HSE06 hybrid DFT predicts that Cs2YPuSe4 [P2/m] has a calculated VBM–CBM gap of 1.85 eV.
r2SCAN meta-GGA predicts that PdPt8B5 [C2/m] has a calculated VBM–CBM gap of 0.00 eV.
HSE06 hybrid DFT predicts that defect chalcopyrite CdAl2Te4 has a calculated VBM–CBM gap of 2.58 eV.
HSE06 hybrid DFT gives CaBi2Se4 [Cmcm] a calculated VBM–CBM gap of 1.30 eV.